Computed values

We ran r2SCAN+U on MnInF5 in C2/c and found that its largest on-site spin moment (sphere-integrated) is 4.17 μ_B.
We ran r2SCAN on TaMo3B2C2 in Amm2 and found that its enthalpy of formation is -0.5 eV/atom.
We ran r2SCAN on NiPt2Cu5 in Pbam and found that its density of states at the Fermi level with spin-orbit coupling is 0.52 per eV per atom and its cohesive energy with SOC is 4.40 eV/atom.
We ran r2SCAN+rVV10 shifted to the HSE06 gap on C16H10AgF6N4O2Sb in P-1 and found that its lowest photon energy with direct absorption coefficient α_dir ≥ 1 μm⁻¹ is 3.95 eV, its calculated absorption onset relative to the band gap is 0.01 eV, its lowest photon energy with direct absorption coefficient α_dir ≥ 10 μm⁻¹ is 4.22 eV, its direct absorption coefficient at 589 nm is 0.00 per μm and its ideal solar cell efficiency for a 0.5 μm thick absorber with direct absorption only is 0.0 %.
When La2Co3CuAs4 in P-4m2 is calculated with r2SCAN (remark: metallic, and in good metals electrons carry most of the heat), the B/G is 1.72, the longitudinal speed of sound is 5.09 km s⁻¹, the v_t is 2.91 km s⁻¹, the Debye sound velocity v_D is 3.24 km s⁻¹, the θ_D is 373 K and the minimum lattice contribution to the thermal conductivity is 0.91 W/(m K).
We ran r2SCAN on NiRhIr in Imm2 and found that its bulk modulus is 297 GPa.
When Gd3AgO6 in P-1 is calculated with r2SCAN, the largest on-site spin moment (sphere-integrated) is 6.86 μ_B.
We ran r2SCAN+U on MnH2Se2O8 in P21/c and found that its average spin moment per Mn atom including induced moments is 5 μ_B.
When Ca2NiZn3Ga4 in P-4m2 is calculated with r2SCAN, the 4p orbital population per Ga atom (occupied states) is 3.0 and the mean energy of the filled gallium 4p states measured from the Fermi level is -2.76 eV.
We ran r2SCAN+rVV10 shifted to the HSE06 gap on C10H20N2O6 in P21/c and found that its lowest photon energy with direct absorption coefficient α_dir ≥ 1 μm⁻¹ is 6.21 eV, its calculated absorption onset relative to the band gap is 0.84 eV, its lowest photon energy with direct absorption coefficient α_dir ≥ 10 μm⁻¹ is 6.83 eV, its direct absorption coefficient at 589 nm is 0.00 per μm and its ideal solar cell efficiency for a 0.5 μm thick absorber with direct absorption only is 0.0 %.
We ran r2SCAN+rVV10 on SnSeS in P63mc and found that its valence-band hole effective mass within the ab plane is 1.2 m0 and its hole mass parallel to the c-axis is 3.1 m0.
When In2Al in C2/c is calculated with r2SCAN (remark: metallic, and in good metals electrons carry most of the heat), the B/G is 5.69, the longitudinal speed of sound is 3.19 km s⁻¹, the v_t is 1.20 km s⁻¹, the Debye sound velocity v_D is 1.37 km s⁻¹, the θ_D is 142 K and the minimum lattice contribution to the thermal conductivity is 0.38 W/(m K).